DFT results

compound; symmetry; system; theory; remark; result
(100)-oriented tetragonal MnPt7Ge2 surface; I4/mmm, tetragonal; thickness t = 7.9 Å; GGA-PBEsol; -; "average DOS within approximately ±0.2 eV of the Fermi level 0.557 states/eV per atom; spin polarization near the Fermi level 14.63 %; maximum local spin moment 3.830 Bohr magnetons"
AgCu5; Amm2; (010) surface, 5.3 Å film; r²SCAN+D3(BJ); doubtful; average DOS within approximately ±0.2 eV of the Fermi level 0.397 states/eV per atom
trigonal Nb4W3Mo2; P-3m1, trigonal; -; HSE12s; -; average DOS within approximately ±0.2 eV of the Fermi level 0.478 states/eV per atom
(110)-oriented tetragonal Ti4MnCo5 surface; P4/mmm, tetragonal; thickness t = 6.2 Å; r²SCAN; doubtful; "average DOS within approximately ±0.2 eV of the Fermi level 0.729 states/eV per atom; spin polarization near the Fermi level -17.65 %; maximum local spin moment 3.793 Bohr magnetons"
(001)-oriented orthorhombic TaCuGe surface; Pnma, orthorhombic; thickness t = 11.1 Å; HSE; -; average DOS within approximately ±0.2 eV of the Fermi level 0.341 states/eV per atom
tetragonal NbRhPtCu; I-4m2, tetragonal; -; GGA-PBEsol; -; "average DOS within approximately ±0.2 eV of the Fermi level 0.418 states/eV per atom; ⟨vF⟩ 5.664 10⁵ m/s; Hill shear modulus 100.2 GPa; VRH Young's modulus 265.3 GPa; elastic stiffness coefficient c11 322.9 GPa; elastic stiffness coefficient c12 213.8 GPa"
(100)-oriented tetragonal TiTaCu surface; P4/nmm, tetragonal; thickness t = 9.5 Å; optB88-vdW; -; average DOS within approximately ±0.2 eV of the Fermi level 1.036 states/eV per atom
(10-11)-oriented rhombohedral Pt3Ag2 surface; R-3m, rhombohedral; thickness t = 9.6 Å; rev-vdW-DF2; -; average DOS within approximately ±0.2 eV of the Fermi level 0.992 states/eV per atom
(001)-oriented orthorhombic RuIr surface; Pmma, orthorhombic; thickness t = 4.7 Å; HLE17; doubtful; average DOS within approximately ±0.2 eV of the Fermi level 1.360 states/eV per atom
Ba3Sr2Pd; Immm; (010) surface, 9.3 Å film; r²SCAN+SOC; -; average DOS within approximately ±0.2 eV of the Fermi level 1.077 states/eV per atom
(010)-oriented monoclinic La8AgGa2 surface; C2/m, monoclinic; thickness t = 7.7 Å; vdW-DF2; -; average DOS within approximately ±0.2 eV of the Fermi level 1.324 states/eV per atom
(110)-oriented orthorhombic TaPt surface; Cmcm, orthorhombic; thickness t = 10.8 Å; r²SCAN; -; average DOS within approximately ±0.2 eV of the Fermi level 0.857 states/eV per atom
(11-20)-oriented trigonal PtCu4Ga surface; P-3m1, trigonal; thickness t = 8.3 Å; r²SCAN; -; average DOS within approximately ±0.2 eV of the Fermi level 0.323 states/eV per atom
La2PdGa10; -; thin film exposing the (101) face, slab thickness of about 13 Å, indexed in the ordered cell, Ga atoms nearest the surface replaced with Ge; HSE; -; average DOS within approximately ±0.2 eV of the Fermi level 0.254 states/eV per atom
(110)-oriented tetragonal ZnAl3 surface; P4/mmm, tetragonal; thickness t = 6.0 Å; HISS; -; average DOS within approximately ±0.2 eV of the Fermi level 0.420 states/eV per atom
(001)-oriented tetragonal HfTaAg surface; P4/nmm, tetragonal; thickness t = 9.6 Å; MS-PBEl; -; average DOS within approximately ±0.2 eV of the Fermi level 1.257 states/eV per atom